First-principles data

Within r²SCAN+SOC, TiZr2Al in #139 is found to have a N(E) within ~0.2 eV of EF of 0.894 states/eV per atom and an average band velocity magnitude at EF of 3.086 10⁵ m/s. Ni4ZnAs3 in P-6m2 was studied in HSE12s+SOC, where its N(E) within ~0.2 eV of EF equals 0.401 states/eV per atom. Mo4GeC2Sb in P-6m2 (on the lattice of Nb4GeC2Sb) was studied in r2SCAN meta-GGA, where its N(E) within ~0.2 eV of EF equals 0.620 states/eV per atom. Within DFT (PBEsol), In4NP2As in #160 (P = 8 GPa) is found to have a N(E) within ~0.2 eV of EF of 0.083 states/eV per atom. CoSi2 (cobalt disilicide) in #140 was studied in OFR2, where its N(E) within ~0.2 eV of EF equals 0.340 states/eV per atom. Within HSE12s, AlLaPtAu in #160 is found to have a N(E) within ~0.2 eV of EF of 0.510 states/eV per atom and an average band velocity magnitude at EF of 6.520 10⁵ m/s. Ge2Sn in #129 was studied in DFT-LDA, where its N(E) within ~0.2 eV of EF equals 0.491 states/eV per atom. Within HSEsol, MoAl2 in Cmcm is found to have a N(E) within ~0.2 eV of EF of 0.180 states/eV per atom. Within HSE06 hybrid DFT, fcc copper (uniaxial strain ε = -1% along [001]) is found to have a N(E) within ~0.2 eV of EF of 0.224 states/eV per atom and an average band velocity magnitude at EF of 14.53 10⁵ m/s. Within HISS, Au2CrO2 in P-3m1 (-1% biaxial strain in the (0001) plane) (remark: doubtful) is found to have a N(E) within ~0.2 eV of EF of 0.159 states/eV per atom. Ru3Al5 in #38 (same cell size and shape as Ag3Al5) was studied in AM05, where its N(E) within ~0.2 eV of EF equals 0.767 states/eV per atom. Within BEEF-vdW, MnAu4 in #87 is found to have a N(E) within ~0.2 eV of EF of 0.339 states/eV per atom, a spin polarization near the Fermi level of -14.95 % and a largest local spin magnetic moment μ_spin of 4.097 μ_B. Experimentally, it has an ordered moment of 4.15 μB (for Mn).